Calculated properties

Au4Ag3Ge in No. 139; r²SCAN; ⟨V_Bader⟩(Ag) 15.8 Å3; ⟨V_Bader⟩(Au) 19.2 Å3; ⟨V_Bader⟩(Ge) 15.5 Å3
Ni5CaAs2 in No. 71; r²SCAN; maximum ρλ over the transport axes 17.9 ×10⁻¹⁶ Ω m²; charge-current spin polarization Pj 27 %
Al5PdIr4 in No. 123; r²SCAN (remark: metallic, and in good metals electrons carry most of the heat); B/G 1.95; longitudinal sound velocity vL 5.60 km/s; transverse speed of sound 3.09 km/s; average elastic wave velocity vm 3.44 km/s; Debye temperature (ΘD) 429 K; minimum lattice thermal conductivity κ_min 1.1 W/m·K
FeGdSi in No. 129, 155Gd Mössbauer spectrum; r²SCAN; δ(Gd) relative to the SmPd3 source 0.39 mm/s; signed quadrupole coupling constant (QCC) of Gd -1.40 mm/s; electric field gradient Vzz at Gd -3.18 ×10²¹ V/m²; Gd quadrupolar asymmetry parameter ηQ 0.00
Mn3(BO3)2 in Pnnm; r²SCAN+U; C11 252 GPa; C12 100 GPa; C13 95.1 GPa; C22 199 GPa; C23 74.0 GPa; C33 219 GPa
IrPd2O6 in No. 58; HSE06; computed energy gap for one spin direction 0.89 eV
Ti3Dy2Si4 in No. 92; r²SCAN; nearest-neighbour spacing d(Si–Si) 2.49 Å; closest Ti–Si contact distance 2.56 Å; closest Dy–Si contact distance 2.83 Å
Nb6EuCs2Br18 in No. 148, 151Eu Mössbauer spectrum; r²SCAN+rVV10; europium isomer shift referenced to EuF3 -11.6 mm/s; signed quadrupole coupling constant (QCC) of Eu -1.07 mm/s; electric field gradient Vzz at Eu -0.86 ×10²¹ V/m²; Eu quadrupolar asymmetry parameter ηQ 0.00